First-principles data

r²SCAN+rVV10 gives the band of the umbrella of CH3 bonded to N (one mode per cell) at the reacting site after the step (O)2Hf(NEtMe)2* + H2O → (O)2Hf(NEtMe)(OH)* + HNEtMe (earlier: Hf(NEtMe)4 binds at O-H and loses NEtMe as HNEtMe, then the grafted group loses NEtMe as HNEtMe to another O-H) on amorphous SiO2 with 4.1 OH/nm² (1.5 nm² per periodic cell) (remark: not checked against measurements; one small patch, and a learned potential made the glass; the product may have lower forms) an IR intensity per cell with the field normal to the surface of 0.1 km/mol.
harmonic transition-state theory on optB88-vdW//rev-vdW-DF2 gives the CCHCHCHCC + O → CCCHCHCC + OH reaction with all species adsorbed on Rh(100) (remark: the same calculation in rev-vdW-DF2 missed its lab check on barriers) a log10 of the forward rate constant in s⁻¹ at 200 °C, per site at unit coverages of -2.3, a log10 of the forward rate constant in s⁻¹ at 300 °C, per site at unit coverages of 0.3, a log10 of the forward rate constant in s⁻¹ at 400 °C, per site at unit coverages of 2.2 and a base-10 logarithm of the per-site reverse rate constant in s⁻¹ at 300 °C and unit coverages of 0.0.
r²SCAN ΔSCF on r²SCAN+rVV10 geometries gives an N atom (in C6H18N3Zr; bonded to 2 C and Zr, and to Zr of the surface) of the adsorbed product of the step O-H* + Zr(NMe2)4 → O-Zr(NMe2)3* + HNMe2 on hydroxylated monoclinic ZrO2 (001) facet with 7.5 μ-OH groups per nm² (adsorbed at an areal density of 0.93/nm²) (remark: not checked against measurements; the product may have lower forms) a N 1s core-electron binding energy shift (ΔCEBE) from N attached to 2 C and one Zr in gaseous Zr(N(CH3)2)4 of -0.04 eV, an initial-state component of the N 1s chemical shift with respect to nitrogen bonded to 2 C and one Zr in gaseous tetrakis(dimethylamino)zirconium of 0.96 eV and a final-state contribution to the N 1s core-level shift vs. N bonded to 2 C and Zr in gas-phase Zr(NMe2)4 of -1.00 eV.
optB88-vdW//rev-vdW-DF2 gives surface-bound COH on (210)-oriented HfSi (silicon termination, axial lengths b < c < a) (remark: the same calculation in rev-vdW-DF2 missed its lab check) a ΔE_form with CH4, H2O and H2 gases as the energy reference of 1.79 eV.